Simulation summary

MgO, $\mathrm{Ti_{Mg}}$–$\mathrm{N_{O}}$, net charge +1 e
functional: r²SCAN
remark: such values missed their lab check, which had only other elements
initial-state chemical shift of the Mg 2p binding energy with respect to the defect-free host, averaged over 4 atoms located 2.4 Å from the center of the defect: 0.34 eV
initial-state chemical shift of the magnesium 2p binding energy for one atom 3.1 Å from the centre of the defect, referenced to the perfect lattice: 0.34 eV
initial-state chemical shift of the Mg 2p binding energy with respect to the defect-free host, averaged over 3 atoms located 3.2 Å from the center of the defect: 0.49 eV

C (No. 227), $\mathrm{Li_{C}}$ center, charge -2, spin 1/2, about C3v symmetry, nucleus: C with 3 C at 1.49 Å and 1 Li at 1.86 Å, with the most spin
functional: HSE
smallest-magnitude principal component of the carbon-13 HFC tensor: 117 MHz
¹³C hyperfine tensor eigenvalue with the second-largest absolute value: 117 MHz
¹³C hyperfine tensor eigenvalue with the largest absolute value: 282 MHz
core polarisation term of the ¹³C isotropic HFCC: -62.7 MHz

hydrogenated amorphous silicon carbide (SiC:H) with 42% H (modelled as Si40C44H60), reaction Si-H + H2S → Si-SH + H2 of one molecule with one Si-H bond, at one 1.5 Å bond picked for a low transition state, with the attacked Si bonded to 1 H and 3 C, and the leaving H to 1 Si, in the product
functional: r2SCAN+rVV10
remark: the glass is a bond-switching model
Si···S separation of the attacked centre and the guest molecule's S: 2.16 Å

vitreous GeSe$_2$, reaction Ge-Se + HBr → Ge-Br + H-Se of one molecule with one Ge-Se bond, at one 2.51 Å bond picked as typical, with the attacked Ge bonded to 3 Se and 1 Ge, and the leaving Se to 3 Ge at angles of 105° and 111° to the bond
functional: r2SCAN+rVV10
remark: barely checked against measurements; a learned potential made the glass; probably about 0.2 eV too low, to judge by coupled cluster on molecules; the highest of 2 saddles; a higher saddle may lie on the way
transition-state energy relative to the gas-phase molecule and pristine glass: 0.85 eV
reaction barrier measured from the molecule's most stable state beside the bond: 1.35 eV

α-Al2O3 (R-3c), C on O's site next to La on Al's site, charge 0, atom: C with 1 O at 1.71 Å, 3 Al at 1.90 to 1.98 Å and 1 La at 2.19 Å, part of the defect
functional: PBEsol ΔSCF on r2SCAN geometries
remark: such values missed their lab check; less sure, as charge may have moved towards the hole
C 1s core-level binding energy shift relative to substitutional C on the Al site in charge state +1: -8.45 eV

amorphous indium gallium zinc oxide with an atomic ratio of In:Ga:Zn = 1:4:1, O atom (neighbours Ga at 1.90 Å (which has 4 O), Zn at 1.99 Å (5 O), Ga at 2.00 Å (3 O); 2.53 Å from the defect) at an O vacancy (charge 0; the missing O was bonded to 3 Ga; nearest metals Ga at 2.2 Å, Ga at 2.3 Å, Ga at 2.3 Å, Zn at 2.8 Å and Ga at 3.1 Å)
functional: LAK with a full core hole on r2SCAN geometries
remark: such values missed their lab check; a learned potential made the glass; includes a lasting rearrangement of the glass
change in oxygen K-edge X-ray absorption onset energy from that of the same atom without the defect: -1.14 eV
O K-edge absorption centroid shift relative to the same atom without the defect: -0.32 eV

near-interface Ga_As in the pseudomorphic Al$_{0.25}$Ga$_{0.75}$As/GaAs(001) heterostructure, 0.9-Å depth into GaAs relative to interface 1, bonded to 4 Ga atoms
functional: HSE
remark: one site in one model; this method missed its lab check
isotropic hyperfine coupling constant A$_{iso}$ of the 69Ga nucleus with the most spin density, charge state +1: -95.8 MHz

α-cristobalite SiO$_2$(101) with 4.9 Q3 silanols (single Si-OH) per nm², reaction O-Sb(NMe2)2* + H2O → O-Sb(NMe2)(OH)* + HNMe2 (co-reactant's ligand exchange; following O-H* + Sb(NMe2)3 → O-Sb(NMe2)2* + HNMe2; the grafted Sb is bonded to one O of the surface), 1.63 nm² slab cell
functional: ωB97M-V//r2SCAN+rVV10
remark: r2SCAN+rVV10 missed its lab check on barriers; a higher saddle may lie on the way; the saddle covers only a later part of the step
transition-state energy relative to the adsorbed state: 0.52 eV
energy of the transition state above the separated reactants: -0.12 eV

gaseous Ni(CO)3(CNMe), name: tricarbonyl(methyl isocyanide)nickel
functional: binary-encounter-Bethe (BEB) theory on G0W0 levels//ωB97X-D3(BJ)
remark: not checked against measurements
total cross section for ionization by electron impact at 50 eV: 17.4 Å²
total cross section for ionization by electron impact at 70 eV: 19.4 Å²
total cross section for ionization by electron impact at 100 eV: 19.9 Å²
total cross section for ionization by electron impact at 200 eV: 17.5 Å²
total cross section for ionization by electron impact at 500 eV: 11.3 Å²
total cross section for ionization by electron impact at 1000 eV: 7.14 Å²

Sc(MeCp)3 adsorbed on Sc/Si-terminated ScSi(010) (axes c < a < b)
functional: detailed balance with unit sticking on r2SCAN+rVV10//rev-vdW-DF2
remark: the same calculation in rev-vdW-DF2 missed its lab check on binding energies; an adsorbed state has a lower form, perhaps behind a barrier
log10 k$_{des}$ (s⁻¹) at 200 °C: -1.5
log10 k$_{des}$ (s⁻¹) at 300 °C: 2.3
log10 k$_{des}$ (s⁻¹) at 400 °C: 4.9

(Ca, Hf) co-doped layered hexagonal AlN with 16.7% Ca and 16.7% Hf on the cation sites, layers held flat, ε$_{xx}$ = ε$_{yy}$ = -1% referred to the wurtzite phase's (0001) plane, one SQS realization, Al$_{32}$Ca$_8$Hf$_8$N$_{48}$
functional: r²SCAN
remark: not checked against measurements
energy referenced to the wurtzite film: 380.8 meV per formula unit

acid hydrolysis of the In–N bond in the InN cluster model In(OH)$_2$(H$_2$O)-NHIn(OH)$_2$(H$_2$O) by aqueous H$_3$O⁺, explicit solvation by 3 extra waters, 1 molar etchant, hydrolytic mechanism
functional: PBE0-D3(BJ)/SMD//B3LYP-D4
remark: this method missed its lab check; includes the metal's uptake of water; the metal may hold too few waters; forms with a further bridge, which can be much lower, were left out
relative free energy of the transition state with respect to the separated reactants, In-N scission and H transfer at 25 °C: 11.2 kJ mol⁻¹
G$_{rel}$ of the product complex (25 °C, reference: infinitely separated reactants): -82.4 kJ mol⁻¹

organosilicate glass (SiCOH) with CH2 as a quarter of its bridges (modelled as Si32C16O48H32), reaction Si-C + H2S → Si-SH + H-C of one molecule with one Si-C bond, at one 1.86 Å bond picked as typical, with the attacked Si bonded to 2 O and 2 C, and the leaving C to 2 H and 2 Si at angles of 107°, 110° and 115° to the bond
functional: rev-vdW-DF2 on r2SCAN+rVV10 geometries
remark: barely checked against measurements; the glass is a bond-switching model; probably about 0.2 eV too low, to judge by coupled cluster on molecules
transition-state energy relative to the gas-phase molecule and pristine glass: 2.59 eV
reaction barrier measured from the molecule's most stable state beside the bond: 3.05 eV

an S vacancy with added F near the interface of amorphous HfO2 on monolayer MoS2, 1.5 Å into the monolayer MoS2 from interface 1
functional: HSE06+D3(BJ)
remark: one site in one model; this method missed its lab check
isotropic hyperfine coupling constant A$_{iso}$ of the 95Mo nucleus with the most spin density, charge state 0: 57.6 MHz

rhombohedral BaTiO3 (R3m), Zn on Ti's site
functional: DD-RSH-CAM
highest stable charge state: 2 e
lowest value of q among the stable charge states: -2 e

substrate-free Hf$_{0.5}$Zr$_{0.5}$O$_2$ film with a thickness of 8 cation layers, cut parallel to the (101) plane of the polar Pca21 crystal, polar axis c, Hf and Zr in alternate planes, with 1 × (3 O replaced by 2 N) on each face per 37 Å² cell, faces named by its polarization as cut
functional: one-shot HSE06 on r2SCAN+rVV10 orbitals and geometries
remark: not checked against measurements; the film left that phase as it relaxed, and what it became depends on the search
excess energy normalised to surface area, averaged over both sides, taking the crystal and free NH$_3$ and H$_2$O at 0 K as zero: 3.345 J m-2
total energy referenced to the monoclinic (P21/c) bulk crystal and isolated NH$_3$ and H$_2$O at T = 0 K: 1026.6 meV per cation

clean Mo(110) surface, one impact of a neutral 25 eV Kr atom, 0° off normal, aimed 0.1 Å from the uppermost Mo, initial line of flight 0.10 Å from top Mo and 1.47 Å from Mo at depth 2.1 Å, T$_{sub}$ = 0 K
functional: r2SCAN molecular dynamics
remark: one trajectory, not a mean
maximum depth d$_{max}$ of Kr below the topmost host atom (negative above it): -1.44 Å
closest approach d$_{min}$ of the incident particle to any Mo atom: 1.69 Å
largest recoil energy imparted to any one molybdenum atom of the target: 17.68 eV

aqueous cleavage of the Sn-O bond of Sn(OH)3-OZn(OH)(H2O)2 (a cluster model of an oxide of In, Ga, Zn or Sn, such as IGZO or ITO) by oxalic acid, explicit solvation by 3 further H2O, 1 mol dm⁻³ etchant, mechanism in which the metal first coordinates the new ligand
functional: ωB97M-V/SMD//B3LYP-D4
remark: this method missed its lab check; includes the metal's uptake of water; the metal may hold too few waters; forms with a further bridge, which can be much lower, were left out
electronic energy of the product complex relative to the isolated reactants: -240.7 kJ mol⁻¹

amorphous indium gallium zinc oxide with an atomic ratio of In:Ga:Zn = 1:3:2, In atom (bonded to 5 O; 3.13 Å from the defect) at an O vacancy (charge 0; the missing O was bonded to 2 In and 2 Zn; nearest metals Zn at 1.4 Å, In at 1.8 Å, Zn at 2.3 Å, In at 3.1 Å and Zn at 3.2 Å)
functional: HSE06 on r2SCAN geometries
remark: such values missed their lab check, which had only other elements; a learned potential made the glass; the sign means little, as η is near 1
¹¹⁵In quadrupolar coupling constant C_Q: 245 MHz

clean Al(111) surface, C atom (bonded to H, 2 C and Hf; one of 5 alike) of intact adsorbed HfCp(NMe2)3, adsorption density 0.91 nm⁻²
functional: r2SCAN ΔSCF on r2SCAN+rVV10 geometries
remark: not checked against measurements; the hole is probably overscreened in this small cell; a charge-transfer final state, so the main line may lie higher
core-level C 1s binding-energy shift (relative to C bonded to H, 2 C and Hf in gaseous HfCp(NMe2)3, after adding the adsorbate-free surface's work function): -0.13 eV
final-state (screening) part of the C 1s shift (relative to C bonded to H, 2 C and Hf in gaseous HfCp(NMe2)3, after adding the adsorbate-free surface's work function): -1.61 eV

β-Si$_3$N$_4$(0001) functionalized with 6.0 NH$_2$ and 6.0 NH per square nanometer, reaction Ga-N-H* + BCl3 → Ga-N-BCl2* + HCl (next cycle's ligand exchange; following N-H* + GaMe3 → N-GaMe2* + CH4 and then N-GaMe2* + NH3 → N-GaMe(NH2)* + CH4 and then N-GaMe(NH2)* + NH3 → N-Ga(NH2)2* + CH4; the grafted Ga is bonded to one N and one NH2 of the surface), periodic cell with a 1.50 nm² cross section
functional: HSE06-D3(BJ)//r2SCAN+rVV10
theoretical HOMO–LUMO gap of the thin slab before reaction (including surface states): 4.24 eV
ε$_{HOMO}$ of the starting slab relative to the vacuum level: -5.10 eV
position of the initial slab's lowest empty electronic state relative to E$_{vac}$: -0.86 eV
theoretical band gap of the thin slab at the transition state (surface states included): 4.86 eV
theoretical electronic gap of the thin slab model with its surface states following the reaction and release of any volatile product: 4.47 eV
highest occupied orbital energy E$_{HOMO}$ of the reacted slab (vacuum level at zero, any gaseous product desorbed): -5.90 eV

amorphous Si$_2$N$_2$O surface with 1.7 NH$_2$/nm², 3.4 OH/nm² and 3.4 NH/nm², etch step (*NH)(*O)Si(OH)2 + H2O(g) + H2O(g) → (*NH)Si(OH)3 + *OH + H2O(g) (H2O breaking the Si-O back bond, with a second H2O as the proton's relay; once the site has reacted with 1 H2O), reaction site: Si, initial bonds to O: 1.62, 1.63 and 1.66 Å, to N: 1.71 Å, bond broken: 1.66 Å, cell area: 1.18 nm²
functional: r2SCAN+rVV10
remark: this method missed its lab check on barriers; a higher saddle may lie on the way; its edge-sharing tetrahedra may be unusually reactive; one patch of a glass that a learned potential made; one site of one small amorphous model; the saddle covers only a later part of the step; the saddle covers only part of the step; the surface is metastable, as it has a lower form
activation energy of the reverse reaction starting from the adsorbed products: 1.08 eV

non-crystalline In-Zn oxide of metal composition In:Zn = 1:3, Zn atom (bonded to 4 O; 3.89 Å from the defect) at an O vacancy holding one H (charge +1; as H on metal; the missing O was bonded to 1 In and 3 Zn; nearest metals Zn at 1.8 Å, In at 2.1 Å, Zn at 2.5 Å, Zn at 2.6 Å and Zn at 2.9 Å)
functional: r²SCAN
remark: such values missed their lab check; a learned potential made the glass
C_Q(⁶⁷Zn): 14.7 MHz
η$_Q$: 0.86

clean β-Ga$_2$O$_3$(010) slab, I atom (bonded to 2 Ga of the surface) of reacted SiH2I2 (split into SiH2 (on O) and 2 × I (on Ga)), adsorption density 0.73 nm⁻²
functional: r2SCAN on r2SCAN+rVV10 geometries
remark: the surface is metastable, as it has a lower form; other products may be lower
ground-state partial charge on I from Bader analysis: -0.31 e
q$_{Bader}$(I) with the core hole (hole charge included): 0.22 e
Bader electrons gained by the adsorbate upon core-hole creation (overestimates the charge transfer): 0.42